Calculated properties

MnF4 (manganese(IV) fluoride) (space group P21/c) / r2SCAN+U+rVV10 / layer thickness between outermost nuclei: 4.27 Å / layer spacing in the crystal: 5.30 Å / shortest contact between layers: 2.82 Å
InSeF (space group C2/m) / r2SCAN+rVV10 / layer thickness between outermost nuclei: 3.52 Å / layer spacing in the crystal: 5.53 Å / shortest contact between layers: 3.54 Å
ZrS2 (space group P63mc) / r2SCAN+rVV10 / layer thickness between outermost nuclei: 2.88 Å / layer strain when freed: 0.0 % / layer spacing in the crystal: 5.93 Å / shortest contact between layers: 3.71 Å
PdSbSe4 (space group C2/m) / r2SCAN+rVV10 / layer thickness between outermost nuclei: 3.13 Å / layer spacing in the crystal: 5.85 Å / shortest contact between layers: 3.56 Å
Y6C2N (space group C2/m) / r2SCAN+rVV10 / layer thickness between outermost nuclei: 2.75 Å / layer spacing in the crystal: 6.04 Å / shortest contact between layers: 3.92 Å
CrTeS (space group R-3m) / r2SCAN+rVV10 / layer thickness between outermost nuclei: 3.14 Å / layer strain when freed: -0.4 % / layer spacing in the crystal: 6.40 Å / shortest contact between layers: 3.49 Å
PbO (lead monoxide) (space group P4/nmm) / r2SCAN+rVV10 / layer thickness between outermost nuclei: 2.41 Å / layer strain when freed: -1.0 % / layer spacing in the crystal: 5.01 Å / shortest contact between layers: 3.86 Å
C7H5CaNO5 (space group P21/c) / r2SCAN+rVV10 / layer thickness between outermost nuclei: 11.72 Å / layer spacing in the crystal: 10.79 Å / shortest contact between layers: 1.75 Å
Sb2S3 (antimony(III) sulfide) (space group P-1) / r2SCAN+rVV10 / layer thickness between outermost nuclei: 2.67 Å / layer spacing in the crystal: 5.12 Å / shortest contact between layers: 3.29 Å
SrHPO3·H2O (space group P21/c) / r2SCAN+rVV10 / layer thickness between outermost nuclei: 5.90 Å / layer spacing in the crystal: 7.03 Å / shortest contact between layers: 1.71 Å
Y3SeBr4Cl3 (space group P3m1) / r2SCAN+rVV10 / layer thickness between outermost nuclei: 3.27 Å / layer strain when freed: 0.3 % / layer spacing in the crystal: 6.18 Å / shortest contact between layers: 3.80 Å
Ba2RhIn (space group Cm) / r2SCAN+rVV10 / layer thickness between outermost nuclei: 4.23 Å / layer spacing in the crystal: 8.40 Å / shortest contact between layers: 4.80 Å
MoS2 (molybdenum(IV) sulfide) (space group P63/mmc) / r2SCAN+rVV10 / layer thickness between outermost nuclei: 3.11 Å / layer strain when freed: 0.0 % / layer spacing in the crystal: 6.22 Å / shortest contact between layers: 3.61 Å
C15H10AgN5O4 (space group P21) / r2SCAN+rVV10 / layer thickness between outermost nuclei: 18.03 Å / layer strain when freed: 0.0 % / layer spacing in the crystal: 16.72 Å / shortest contact between layers: 2.37 Å
CuSbSe2 (copper antimony diselenide) (space group R3m) / r2SCAN+rVV10 / layer thickness between outermost nuclei: 4.05 Å / layer strain when freed: -0.4 % / layer spacing in the crystal: 6.92 Å / shortest contact between layers: 3.66 Å
TbBr (terbium monobromide) (space group R-3m) / r2SCAN+rVV10 / layer thickness between outermost nuclei: 6.56 Å / layer strain when freed: 0.0 % / layer spacing in the crystal: 9.73 Å / shortest contact between layers: 3.86 Å